Relaxed structures from a DFT study of B on Ga's site next to Fe on Ga's site in GaN (P63mc)

They can include metastable forms and reference structures, such as a clean host or a free molecule. Learned potentials proposed many of the starting structures, and made any amorphous part.

A periodic cell (BFeGa148N150, charge +1, net moment 4 μB), relaxed in HSE06:
300
Lattice="15.9242 0 0 -7.9621 13.7908 0 0 0 15.534" pbc="T T T"
Ga -0.008 1.834 0.001
Ga 3.174 1.831 0.005
Ga 6.36 1.824 0.012
Ga 9.548 1.834 0.003
Ga 12.734 1.833 0.001
Ga -1.6 4.593 0.001
Ga 1.579 4.593 0.005
Ga 4.752 4.583 0.018
Ga 11.145 4.588 0.001
Ga -0.008 7.355 0.001
Ga 3.166 7.355 0.011
Ga 1.59 10.113 0.004
Ga 4.771 10.109 0.002
Ga 7.957 10.114 0.002
Ga -6.375 12.868 -0.001
Ga -3.189 12.867 0.001
Ga -0.001 12.869 0.004
Ga 3.183 12.869 -0.001
Ga 6.365 12.867 0.001
N 7.95 4.606 1.915
N 11.141 4.592 1.946
N 6.371 7.34 1.915
N 9.518 7.335 1.863
N -3.196 7.354 1.942
N -4.785 10.105 1.942
N -1.595 10.112 1.949
N 7.956 10.11 1.946
N -0.006 1.836 1.953
N 3.18 1.835 1.957
N 6.365 1.836 1.959
N 9.548 1.839 1.953
N 12.734 1.837 1.953
N -1.599 4.595 1.951
N 1.586 4.595 1.957
N 4.767 4.592 1.96
N -0.006 7.353 1.952
N 3.18 7.353 1.958
N 1.591 10.112 1.955
N 4.775 10.107 1.952
N -6.375 12.867 1.95
N -3.189 12.869 1.952
N -0.002 12.871 1.955
N 3.184 12.87 1.953
N 6.366 12.867 1.952
Ga 1.586 0.916 2.59
Ga 4.772 0.916 2.595
Ga 7.959 0.917 2.596
Ga 11.142 0.918 2.592
Ga 14.327 0.916 2.59
Ga -0.007 3.675 2.59
Ga 3.175 3.673 2.598
Ga 6.363 3.676 2.586
Ga 9.544 3.678 2.576
Ga 12.734 3.675 2.59
Ga -1.6 6.434 2.585
Ga 1.586 6.433 2.595
Ga 4.773 6.432 2.586
Ga 7.953 6.431 2.58
Ga 11.126 6.436 2.554
Ga -3.188 9.193 2.581
Ga -0.003 9.193 2.589
Ga 3.182 9.192 2.596
Ga 6.366 9.184 2.576
Ga 9.545 9.176 2.557
Ga -4.783 11.948 2.584
Ga 4.774 11.948 2.592
Ga 7.958 11.949 2.589
Ga -1.595 11.951 2.589
Ga 1.591 11.951 2.592
N 1.59 0.918 4.542
N 4.777 0.922 4.547
N 7.961 0.923 4.549
N 11.142 0.92 4.546
N 14.328 0.917 4.543
N -0.003 3.677 4.543
N 6.37 3.681 4.539
N 9.546 3.68 4.531
N 12.734 3.678 4.542
N -1.593 6.435 4.536
N 1.594 6.436 4.547
N 4.78 6.435 4.539
N 7.961 6.435 4.529
N 11.139 6.438 4.515
N -3.184 9.195 4.532
N 0.001 9.194 4.542
N 3.187 9.192 4.549
N 6.368 9.185 4.531
N 9.552 9.187 4.516
N 4.776 11.948 4.546
N 7.96 11.948 4.541
N -4.778 11.953 4.536
N -1.592 11.954 4.541
N 1.593 11.952 4.545
N 3.185 3.678 4.55
Ga -0.003 1.837 5.178
Ga 3.182 1.837 5.181
Ga 6.369 1.843 5.184
Ga 9.553 1.844 5.183
Ga 12.736 1.838 5.179
Ga -1.596 4.597 5.174
Ga 1.589 4.596 5.181
Ga 4.778 4.598 5.185
Ga 7.96 4.598 5.177
Ga 11.139 4.598 5.166
Ga -3.188 7.355 5.159
Ga 0 7.356 5.176
Ga 3.188 7.353 5.184
Ga 6.369 7.354 5.177
Ga 9.554 7.356 5.165
Ga -4.779 10.113 5.159
Ga -1.591 10.115 5.173
Ga 1.594 10.114 5.18
Ga 4.781 10.109 5.183
Ga 7.959 10.107 5.167
Ga -6.372 12.87 5.174
Ga -3.185 12.872 5.176
Ga 0.001 12.873 5.18
Ga 3.185 12.871 5.183
Ga 6.367 12.869 5.179
N -0.002 1.839 7.131
N 3.185 1.84 7.134
N 12.737 1.839 7.133
N 6.373 1.853 7.142
N 9.554 1.853 7.143
N -1.594 4.598 7.129
N 1.592 4.598 7.134
N 4.783 4.601 7.146
N 7.963 4.606 7.134
N 11.14 4.595 7.126
N -3.178 7.359 7.115
N 0.007 7.357 7.131
N 3.197 7.352 7.143
N 6.377 7.352 7.134
N 9.562 7.361 7.12
N -4.771 10.12 7.114
N -1.586 10.118 7.127
N 1.599 10.114 7.134
N 4.789 10.106 7.143
N 7.957 10.109 7.127
N -6.37 12.871 7.128
N -3.18 12.879 7.13
N 0.004 12.878 7.134
N 3.188 12.874 7.138
N 6.369 12.87 7.133
Ga 11.159 6.436 7.741
Ga -3.18 9.199 7.75
Ga 9.562 9.207 7.744
Ga 1.591 0.92 7.764
Ga 4.78 0.926 7.767
Ga 7.964 0.925 7.771
Ga 11.145 0.923 7.773
Ga 14.33 0.919 7.766
Ga -0.001 3.677 7.764
Ga 3.185 3.678 7.767
Ga 6.378 3.689 7.786
Ga 9.545 3.69 7.786
Ga 12.738 3.678 7.76
Ga -1.586 6.437 7.756
Ga 1.598 6.436 7.768
Ga 4.791 6.438 7.786
Ga 7.973 6.443 7.755
Ga 0.005 9.196 7.764
Ga 3.19 9.194 7.771
Ga 6.376 9.181 7.786
Ga 4.779 11.948 7.772
Ga -4.773 11.959 7.757
Ga -1.588 11.957 7.764
Ga 1.595 11.954 7.769
Ga 7.962 11.951 7.761
N 1.591 0.921 9.719
N 4.786 0.936 9.723
N 7.965 0.93 9.727
N 11.137 0.928 9.731
N 14.328 0.917 9.721
N -0.002 3.678 9.719
N 3.185 3.679 9.722
N 12.736 3.679 9.716
N -1.58 6.438 9.714
N 1.607 6.437 9.725
N 11.172 6.437 9.694
N 8.002 6.459 9.715
N -3.175 9.203 9.709
N 0.009 9.197 9.719
N 3.195 9.192 9.727
N 9.571 9.218 9.696
N 4.78 11.939 9.73
N 7.963 11.948 9.718
N -4.768 11.967 9.712
N -1.586 11.961 9.719
N 1.596 11.954 9.724
N 6.391 3.707 9.757
N 9.526 3.711 9.763
N 4.812 6.441 9.757
N 6.385 9.154 9.763
Ga -1.593 4.598 10.349
Ga 11.151 4.603 10.348
Ga -3.168 7.365 10.325
Ga 9.595 7.38 10.292
Ga -4.761 10.132 10.338
Ga -1.581 10.122 10.348
Ga 7.973 10.112 10.348
Ga -6.368 12.873 10.349
Ga -0.003 1.838 10.354
Ga 3.183 1.839 10.354
Ga 12.738 1.84 10.355
Ga 6.378 1.853 10.357
Ga 9.548 1.859 10.368
Ga 1.59 4.597 10.354
Ga 4.769 4.593 10.363
Ga 7.954 4.668 10.415
Ga 6.427 7.313 10.412
Ga 0.011 7.358 10.351
Ga 3.2 7.356 10.357
Ga 1.602 10.115 10.356
Ga 4.791 10.098 10.367
Ga -3.176 12.884 10.35
Ga 0.007 12.879 10.356
Ga 3.188 12.873 10.359
Ga 6.371 12.869 10.354
N 9.771 7.455 12.236
N -0.008 1.836 12.308
N 3.179 1.834 12.309
N 12.734 1.838 12.308
N 6.381 1.872 12.314
N 9.528 1.906 12.325
N -1.602 4.597 12.305
N 1.582 4.596 12.309
N 4.751 4.583 12.316
N 11.14 4.598 12.303
N 3.217 7.348 12.314
N -3.175 7.37 12.293
N 0.007 7.357 12.307
N -4.751 10.145 12.295
N -1.578 10.123 12.304
N 1.61 10.111 12.311
N 4.826 10.055 12.324
N 7.969 10.095 12.303
N -6.373 12.867 12.305
N -3.171 12.89 12.306
N 0.009 12.887 12.311
N 3.191 12.873 12.314
N 6.369 12.862 12.307
N 7.89 4.866 12.443
N 6.58 7.158 12.441
Ga 1.584 0.915 12.944
Ga 4.779 0.933 12.947
Ga 11.133 0.938 12.944
Ga 14.325 0.912 12.944
Ga -0.01 3.673 12.944
Ga 12.735 3.671 12.945
Ga -1.579 6.427 12.947
Ga 1.598 6.431 12.947
Fe 11.175 6.45 12.916
Ga -3.172 9.219 12.94
Ga 0.01 9.198 12.945
Ga 9.581 9.255 12.939
Ga 4.787 11.93 12.944
Ga 7.959 11.949 12.942
Ga -4.766 11.978 12.942
Ga -1.583 11.964 12.944
Ga 1.598 11.954 12.947
Ga 7.964 0.933 12.954
Ga 3.158 3.664 12.952
Ga 6.327 3.686 12.972
Ga 9.524 3.762 12.974
Ga 4.763 6.395 12.971
Ga 6.43 9.126 12.973
Ga 3.199 9.189 12.954
B 7.547 6.19 13.121
N 7.864 6.377 14.607
N 1.584 0.914 14.896
N 4.769 0.916 14.898
N 7.955 0.919 14.903
N 11.138 0.92 14.896
N 14.325 0.914 14.897
N -0.01 3.674 14.897
N 3.168 3.669 14.902
N 6.343 3.663 14.908
N 9.543 3.682 14.906
N 12.732 3.673 14.895
N -1.602 6.434 14.894
N 1.583 6.432 14.898
N 4.752 6.421 14.906
N 11.135 6.424 14.877
N -3.188 9.193 14.888
N -0.002 9.193 14.896
N 3.182 9.188 14.902
N 6.37 9.181 14.906
N 9.541 9.187 14.876
N -4.783 11.947 14.894
N 4.775 11.943 14.896
N 7.957 11.945 14.893
N -1.594 11.952 14.896
N 1.59 11.95 14.899
Ga 9.512 7.331 15.418
Ga 7.94 4.582 15.5
Ga 6.347 7.343 15.499
Ga -3.193 7.358 15.528
Ga -4.78 10.107 15.529
Ga -1.593 10.114 15.532

A periodic cell (BFeGa148N150, net moment 5 μB), relaxed in HSE06:
300
Lattice="15.9242 0 0 -7.9621 13.7908 0 0 0 15.534" pbc="T T T"
Ga 9.631 1.85 0.001
Ga -0.086 1.851 0.003
Ga 11.173 4.519 0.002
Ga 1.593 4.597 0.001
Ga 4.779 4.594 -0.001
Ga 7.966 4.593 0
Ga -3.186 7.346 0.002
Ga 3.184 7.357 -0.001
Ga 6.374 7.356 -0.001
Ga -4.781 10.115 0
Ga -1.592 10.114 -0.001
Ga 4.778 10.116 0
Ga -6.386 12.879 0.002
Ga -3.187 12.873 0
Ga 0.012 12.879 0.001
Ga 3.234 12.927 0.003
Ga 6.316 12.929 0.002
N 12.734 1.833 1.673
N -0.008 1.841 1.948
N 9.558 1.841 1.947
N -1.59 4.592 1.949
N 11.145 4.589 1.947
N 9.558 7.351 1.95
N 3.189 12.871 1.948
N 6.363 12.872 1.947
N 3.179 1.837 1.95
N 6.372 1.837 1.95
N 1.594 4.597 1.952
N 4.778 4.595 1.953
N 7.961 4.596 1.952
N -3.185 7.355 1.952
N -0.002 7.354 1.95
N 3.184 7.355 1.953
N 6.371 7.355 1.952
N -4.778 10.114 1.953
N -1.593 10.114 1.952
N 1.593 10.117 1.951
N 4.777 10.111 1.952
N 7.961 10.116 1.95
N -6.373 12.872 1.952
N -3.186 12.871 1.953
N 0 12.871 1.952
Ga 11.177 0.935 2.514
Ga 14.295 0.937 2.513
Ga 12.737 3.635 2.507
Ga 1.583 0.92 2.582
Ga 4.776 0.92 2.584
Ga 7.968 0.919 2.583
Ga 0.004 3.677 2.584
Ga 3.185 3.676 2.588
Ga 6.37 3.676 2.588
Ga 9.552 3.677 2.585
Ga -1.595 6.433 2.582
Ga 1.591 6.436 2.588
Ga 4.778 6.435 2.588
Ga 7.963 6.435 2.588
Ga 11.15 6.428 2.582
Ga -3.186 9.194 2.588
Ga 0.001 9.195 2.585
Ga 3.184 9.194 2.588
Ga 6.37 9.194 2.588
Ga 9.553 9.193 2.584
Ga 4.776 11.949 2.586
Ga -4.78 11.953 2.588
Ga -1.592 11.953 2.588
Ga 1.596 11.957 2.584
Ga 7.956 11.957 2.583
N 1.588 0.919 4.537
N 4.776 0.92 4.54
N 7.965 0.919 4.537
N 11.162 0.928 4.488
N 14.314 0.928 4.487
N 0.002 3.677 4.535
N 3.184 3.677 4.542
N 6.37 3.677 4.542
N 9.553 3.677 4.535
N 12.739 3.657 4.484
N -1.594 6.434 4.537
N 1.591 6.435 4.542
N 4.777 6.435 4.542
N 7.963 6.434 4.542
N 11.148 6.432 4.536
N -3.186 9.193 4.542
N 0 9.194 4.54
N 3.184 9.194 4.542
N 6.369 9.194 4.542
N 9.553 9.193 4.54
N 4.776 11.949 4.535
N -4.779 11.952 4.542
N -1.593 11.952 4.542
N 1.593 11.955 4.537
N 7.959 11.954 4.537
Ga -0.012 1.836 5.155
Ga 3.181 1.837 5.176
Ga 6.371 1.837 5.176
Ga 9.564 1.836 5.155
Ga 12.738 1.838 5.164
Ga -1.6 4.588 5.151
Ga 1.591 4.596 5.178
Ga 4.777 4.596 5.177
Ga 7.963 4.595 5.178
Ga 11.154 4.587 5.154
Ga -3.186 7.353 5.176
Ga -0.002 7.353 5.176
Ga 3.184 7.355 5.177
Ga 6.37 7.355 5.177
Ga 9.557 7.352 5.176
Ga -4.779 10.113 5.177
Ga -1.593 10.113 5.177
Ga 1.593 10.116 5.176
Ga 4.777 10.114 5.178
Ga 7.961 10.115 5.176
Ga -6.373 12.872 5.175
Ga -3.186 12.872 5.177
Ga 0.001 12.872 5.176
Ga 3.188 12.881 5.155
Ga 6.365 12.881 5.155
N -0.006 1.837 7.114
N 3.182 1.837 7.131
N 6.371 1.837 7.131
N 9.558 1.837 7.115
N 12.738 1.838 7.117
N -1.597 4.593 7.112
N 1.589 4.595 7.133
N 4.777 4.596 7.132
N 7.965 4.594 7.133
N 11.15 4.593 7.114
N -3.186 7.353 7.131
N -0.002 7.354 7.131
N 3.184 7.355 7.131
N 6.37 7.355 7.132
N 9.556 7.353 7.131
N -4.778 10.113 7.131
N -1.593 10.113 7.131
N 1.592 10.115 7.131
N 4.777 10.116 7.133
N 7.962 10.115 7.131
N -6.373 12.872 7.131
N -3.186 12.871 7.131
N 0.001 12.872 7.131
N 3.185 12.875 7.115
N 6.368 12.875 7.114
Ga 1.585 0.921 7.765
Ga 4.776 0.919 7.768
Ga 7.967 0.921 7.765
Ga 11.146 0.919 7.758
Ga 14.331 0.919 7.758
Ga -0.008 3.674 7.762
Ga 3.183 3.676 7.767
Ga 6.37 3.676 7.767
Ga 9.561 3.673 7.763
Ga 12.739 3.677 7.757
Ga -1.594 6.429 7.764
Ga 1.591 6.435 7.766
Ga 4.777 6.435 7.767
Ga 7.963 6.435 7.767
Ga 11.147 6.429 7.764
Ga -3.186 9.192 7.766
Ga 0 9.194 7.767
Ga 3.184 9.195 7.767
Ga 6.37 9.195 7.767
Ga 9.554 9.193 7.767
Ga -4.78 11.953 7.766
Ga -1.592 11.953 7.766
Ga 1.597 11.956 7.765
Ga 4.777 11.959 7.763
Ga 7.956 11.955 7.765
N 1.584 0.923 9.723
N 4.776 0.921 9.723
N 7.969 0.923 9.723
N 11.146 0.919 9.709
N 14.33 0.919 9.709
N -0.008 3.674 9.724
N 3.183 3.676 9.721
N 6.37 3.676 9.721
N 9.561 3.673 9.724
N 12.739 3.676 9.709
N -1.594 6.427 9.723
N 1.591 6.435 9.72
N 4.777 6.435 9.72
N 7.963 6.434 9.721
N 11.147 6.427 9.723
N -3.186 9.192 9.721
N 0 9.194 9.722
N 3.184 9.195 9.721
N 6.37 9.195 9.721
N 9.553 9.193 9.723
N -4.78 11.953 9.721
N -1.592 11.953 9.721
N 1.598 11.956 9.723
N 4.777 11.959 9.724
N 7.955 11.956 9.723
Ga 12.738 1.838 10.337
Ga -0.013 1.834 10.369
Ga 3.18 1.837 10.359
Ga 6.372 1.837 10.358
Ga 9.565 1.834 10.369
Ga -1.603 4.589 10.37
Ga 1.588 4.595 10.352
Ga 4.777 4.596 10.356
Ga 7.966 4.594 10.354
Ga 11.156 4.588 10.369
Ga -3.186 7.352 10.355
Ga -0.002 7.353 10.356
Ga 3.184 7.355 10.355
Ga 6.37 7.355 10.356
Ga 9.557 7.352 10.358
Ga -4.778 10.113 10.357
Ga -1.593 10.113 10.357
Ga 1.593 10.117 10.358
Ga 4.777 10.117 10.353
Ga 7.961 10.116 10.358
Ga -6.374 12.873 10.357
Ga -3.186 12.871 10.357
Ga 0.002 12.873 10.357
Ga 3.186 12.882 10.369
Ga 6.366 12.882 10.369
N -0.028 1.83 12.332
N 3.176 1.836 12.315
N 6.376 1.835 12.314
N 9.579 1.83 12.333
N 12.738 1.836 12.271
N -1.614 4.58 12.336
N 1.588 4.596 12.307
N 4.777 4.595 12.31
N 7.966 4.594 12.307
N 11.166 4.578 12.333
N 9.561 7.35 12.314
N -3.187 7.353 12.309
N -0.004 7.352 12.312
N 3.184 7.356 12.309
N 6.371 7.355 12.31
N -4.778 10.114 12.31
N -1.593 10.114 12.311
N 1.594 10.121 12.313
N 4.777 10.117 12.307
N 7.961 10.12 12.314
N -6.374 12.873 12.311
N -3.186 12.871 12.311
N 0.002 12.873 12.311
N 3.19 12.895 12.331
N 6.363 12.896 12.332
Ga 4.776 0.92 12.947
Ga -0.001 3.676 12.945
Ga 3.182 3.677 12.945
Ga 6.372 3.676 12.944
Ga 9.557 3.675 12.948
Ga -1.598 6.43 12.948
Ga 1.591 6.435 12.944
Ga 4.778 6.435 12.945
Ga 7.964 6.433 12.944
Ga -3.186 9.192 12.945
Ga 0 9.195 12.946
Ga 3.185 9.196 12.944
Ga 6.369 9.195 12.944
Ga 9.554 9.193 12.946
Ga -4.781 11.954 12.945
Ga -1.591 11.954 12.945
Ga 1.599 11.964 12.95
Ga 4.776 11.953 12.948
Ga 1.575 0.92 12.951
Ga 7.975 0.919 12.95
Ga 11.194 0.945 12.999
Ga 14.281 0.946 12.998
Ga 12.737 3.616 13
Ga 11.154 6.422 12.95
Ga 7.953 11.964 12.95
N 1.536 0.928 14.905
N 4.775 0.924 14.901
N 8.012 0.928 14.904
N 0.01 3.675 14.893
N 3.184 3.677 14.897
N 6.373 3.676 14.897
N 9.553 3.675 14.895
N -1.605 6.413 14.899
N 1.591 6.435 14.897
N 4.778 6.435 14.899
N 7.966 6.432 14.897
N 11.168 6.384 14.904
N -3.188 9.191 14.899
N 0.006 9.2 14.9
N 3.186 9.197 14.897
N 6.369 9.196 14.897
N 9.551 9.191 14.901
N 4.776 11.949 14.895
N -4.787 11.958 14.9
N -1.586 11.958 14.9
N 1.625 11.992 14.904
N 7.927 11.991 14.904
N 11.373 1.041 14.986
N 14.094 1.049 14.985
N 12.722 3.382 14.986
Ga 3.162 1.838 15.531
Ga 6.388 1.837 15.531
B 12.727 1.83 15.532
Fe -1.629 4.53 15.523
Ga -0.006 7.348 15.531
Ga 9.566 7.337 15.531
Ga 1.603 10.133 15.532
Ga 7.952 10.13 15.531

A periodic cell (BFeGa148N150, charge -1, net moment 4 μB), relaxed in HSE06:
300
Lattice="15.9242 0 0 -7.9621 13.7908 0 0 0 15.534" pbc="T T T"
Ga 9.63 1.847 -0.001
Ga 11.193 4.497 -0.001
Ga 4.779 4.593 -0.001
Ga 7.968 4.591 0.002
Ga 6.377 7.354 0
Ga -4.781 10.116 0.001
Ga 1.605 10.135 -0.001
Ga 4.78 10.114 0.001
Ga -6.387 12.881 0.001
Ga -3.189 12.874 -0.001
Ga 0.011 12.877 0.001
Ga 3.231 12.919 0.005
Ga 6.316 12.936 -0.001
N 12.724 1.831 1.678
N -0.013 1.846 1.944
N 3.176 1.838 1.948
N 9.554 1.839 1.948
N 1.591 4.599 1.95
N 11.139 4.589 1.949
N 6.361 12.873 1.947
N 6.37 1.837 1.951
N -1.605 4.603 2.026
N 4.777 4.596 1.954
N 7.958 4.596 1.955
N -3.189 7.362 1.954
N 0 7.36 1.957
N 3.185 7.356 1.954
N 6.372 7.354 1.954
N 9.558 7.351 1.952
N -4.781 10.117 1.956
N -1.594 10.116 1.954
N 1.595 10.119 1.954
N 4.778 10.11 1.954
N 7.961 10.116 1.952
N -6.375 12.873 1.954
N -3.188 12.872 1.953
N -0.001 12.871 1.954
N 3.187 12.868 1.952
Ga 11.179 0.938 2.513
Ga 14.29 0.946 2.503
Ga 12.746 3.646 2.508
Ga 1.573 0.927 2.576
Ga 4.771 0.922 2.582
Ga 7.967 0.92 2.582
Ga -0.022 3.694 2.572
Ga 3.175 3.679 2.582
Ga 6.368 3.676 2.588
Ga 9.554 3.677 2.583
Ga -1.599 6.424 2.584
Ga 1.586 6.434 2.583
Ga 4.776 6.435 2.586
Ga 7.965 6.434 2.587
Ga 11.156 6.425 2.577
Ga -3.187 9.192 2.586
Ga 0 9.193 2.585
Ga 3.184 9.193 2.587
Ga 6.371 9.193 2.588
Ga 9.554 9.191 2.583
Ga 4.776 11.95 2.584
Ga -4.783 11.955 2.588
Ga -1.594 11.952 2.587
Ga 1.595 11.957 2.585
Ga 7.954 11.96 2.58
N 1.586 0.919 4.534
N 4.775 0.921 4.539
N 7.962 0.919 4.538
N 11.158 0.925 4.491
N 14.312 0.928 4.486
N 0.006 3.675 4.542
N 3.184 3.677 4.54
N 6.369 3.676 4.543
N 9.549 3.677 4.536
N 12.728 3.653 4.5
N 1.592 6.436 4.543
N 4.778 6.435 4.542
N 7.962 6.434 4.543
N 11.148 6.432 4.537
N -3.188 9.196 4.544
N 0.001 9.198 4.543
N 3.185 9.195 4.543
N 6.369 9.193 4.543
N 9.552 9.193 4.541
N 4.776 11.948 4.536
N -4.781 11.954 4.543
N -1.594 11.954 4.543
N 1.592 11.955 4.54
N 7.958 11.954 4.536
N -1.595 6.445 4.551
Ga -1.603 4.589 5.137
Ga -0.015 1.84 5.151
Ga 3.178 1.839 5.172
Ga 6.369 1.837 5.175
Ga 9.564 1.836 5.155
Ga 12.736 1.838 5.164
Ga 1.587 4.594 5.175
Ga 4.775 4.595 5.175
Ga 7.963 4.594 5.178
Ga 11.153 4.586 5.156
Ga -3.186 7.354 5.177
Ga -0.004 7.355 5.176
Ga 3.182 7.354 5.175
Ga 6.37 7.354 5.177
Ga 9.558 7.351 5.175
Ga -4.779 10.114 5.176
Ga -1.594 10.113 5.176
Ga 1.592 10.116 5.176
Ga 4.777 10.114 5.178
Ga 7.961 10.116 5.176
Ga -6.375 12.874 5.173
Ga -3.188 12.873 5.176
Ga 0 12.872 5.176
Ga 3.187 12.881 5.155
Ga 6.364 12.884 5.152
N -0.006 1.835 7.114
N 3.182 1.837 7.128
N 6.37 1.836 7.131
N 9.557 1.836 7.116
N 12.737 1.835 7.119
N -1.598 4.593 7.108
N 1.59 4.595 7.132
N 4.777 4.596 7.13
N 7.964 4.594 7.134
N 11.147 4.593 7.117
N -3.188 7.354 7.134
N -0.001 7.356 7.133
N 3.186 7.356 7.13
N 6.371 7.354 7.132
N 9.555 7.353 7.131
N -4.779 10.113 7.132
N -1.594 10.114 7.132
N 1.592 10.115 7.132
N 4.777 10.115 7.133
N 7.962 10.114 7.131
N -6.373 12.872 7.129
N -3.186 12.871 7.132
N 0 12.872 7.132
N 3.185 12.874 7.115
N 6.367 12.873 7.113
Ga 1.584 0.922 7.762
Ga 4.774 0.92 7.768
Ga 7.967 0.921 7.766
Ga 11.146 0.918 7.759
Ga 14.33 0.918 7.756
Ga -0.011 3.675 7.758
Ga 3.182 3.676 7.764
Ga 6.37 3.676 7.767
Ga 9.561 3.673 7.765
Ga 12.741 3.678 7.755
Ga -1.594 6.426 7.762
Ga 1.591 6.435 7.764
Ga 4.777 6.435 7.766
Ga 7.964 6.434 7.768
Ga 11.147 6.427 7.767
Ga -3.186 9.192 7.768
Ga -0.001 9.193 7.768
Ga 3.184 9.194 7.767
Ga 6.37 9.194 7.768
Ga 9.554 9.192 7.768
Ga -4.781 11.952 7.766
Ga -1.593 11.952 7.768
Ga 1.596 11.955 7.766
Ga 4.777 11.958 7.763
Ga 7.956 11.955 7.764
N 1.586 0.921 9.718
N 4.776 0.92 9.723
N 7.968 0.922 9.724
N 11.145 0.917 9.708
N 14.329 0.915 9.704
N -0.009 3.673 9.719
N 3.186 3.675 9.717
N 6.371 3.675 9.721
N 9.562 3.671 9.725
N 12.74 3.675 9.706
N -1.593 6.426 9.72
N 1.593 6.437 9.715
N 4.778 6.435 9.72
N 7.965 6.433 9.722
N 11.147 6.424 9.723
N -3.185 9.192 9.72
N 0 9.195 9.721
N 3.185 9.194 9.72
N 6.37 9.193 9.722
N 9.554 9.191 9.723
N -4.78 11.952 9.721
N -1.592 11.952 9.722
N 1.598 11.955 9.723
N 4.777 11.958 9.723
N 7.955 11.954 9.722
Ga 12.739 1.837 10.338
Ga 1.588 4.595 10.348
Ga -0.014 1.834 10.364
Ga 3.178 1.838 10.359
Ga 6.372 1.837 10.36
Ga 9.566 1.833 10.372
Ga -1.603 4.588 10.38
Ga 4.776 4.595 10.357
Ga 7.968 4.592 10.357
Ga 11.16 4.585 10.375
Ga -3.183 7.349 10.358
Ga 9.56 7.349 10.362
Ga -0.002 7.351 10.356
Ga 3.184 7.354 10.357
Ga 6.371 7.353 10.357
Ga -4.777 10.112 10.359
Ga -1.593 10.111 10.36
Ga 1.593 10.115 10.359
Ga 4.777 10.116 10.355
Ga 7.962 10.115 10.36
Ga -6.374 12.873 10.358
Ga -3.187 12.871 10.358
Ga 0.002 12.872 10.358
Ga 3.187 12.882 10.37
Ga 6.367 12.883 10.37
N -0.028 1.821 12.316
N 3.175 1.836 12.313
N 6.375 1.834 12.315
N 9.578 1.827 12.333
N 12.737 1.828 12.265
N -1.614 4.579 12.337
N 1.597 4.6 12.291
N 4.78 4.595 12.308
N 7.968 4.592 12.308
N 11.169 4.574 12.333
N 9.564 7.347 12.317
N -3.187 7.354 12.304
N 0.002 7.355 12.303
N 3.188 7.356 12.309
N 6.374 7.353 12.31
N -4.778 10.113 12.311
N -1.592 10.113 12.312
N 1.596 10.12 12.312
N 4.779 10.115 12.308
N 7.963 10.118 12.315
N -6.374 12.871 12.309
N -3.187 12.871 12.311
N 0.002 12.871 12.311
N 3.189 12.891 12.33
N 6.363 12.891 12.33
Ga 4.773 0.92 12.949
Ga 3.179 3.68 12.947
Ga 6.373 3.676 12.947
Ga 1.589 6.433 12.946
Ga 4.778 6.434 12.947
Ga 7.968 6.431 12.947
Ga 3.186 9.194 12.947
Ga 6.371 9.193 12.946
Ga 9.557 9.19 12.949
Ga -4.782 11.953 12.947
Ga -1.592 11.951 12.948
Ga 4.777 11.952 12.95
Ga 1.57 0.922 12.954
Ga 7.975 0.919 12.953
Ga 11.196 0.942 13.001
Ga 14.282 0.947 12.998
Ga 12.742 3.607 13.028
Ga 0.006 3.672 12.95
Ga 9.562 3.674 12.954
Ga -1.594 6.431 12.968
Ga 11.163 6.416 12.955
Ga -3.185 9.187 12.95
Ga 0.002 9.191 12.951
Ga 1.6 11.961 12.952
Ga 7.954 11.963 12.952
N 1.539 0.918 14.904
N 4.773 0.923 14.902
N 8.007 0.925 14.905
N 0.062 3.648 14.851
N 3.197 3.679 14.896
N 6.374 3.676 14.898
N 9.544 3.673 14.899
N 1.598 6.438 14.896
N 4.783 6.436 14.9
N 7.969 6.431 14.899
N 11.174 6.377 14.907
N -1.585 6.495 14.884
N -3.195 9.203 14.901
N 0.016 9.217 14.901
N 3.189 9.197 14.899
N 6.372 9.193 14.898
N 9.552 9.188 14.903
N 4.777 11.944 14.897
N -4.789 11.958 14.901
N -1.589 11.96 14.901
N 1.623 11.991 14.904
N 7.926 11.987 14.905
N 11.354 1.013 14.985
N 14.092 1.041 14.979
N 12.664 3.322 14.973
Ga 3.155 1.841 15.526
Ga 6.385 1.837 15.531
B 12.704 1.836 15.517
Ga -0.089 1.877 15.526
Fe -1.654 4.54 15.506
Ga 1.575 4.586 15.524
Ga -3.167 7.343 15.53
Ga 9.577 7.329 15.531
Ga -0.007 7.354 15.53
Ga 3.182 7.353 15.532
Ga -1.591 10.112 15.531
Ga 7.955 10.128 15.532
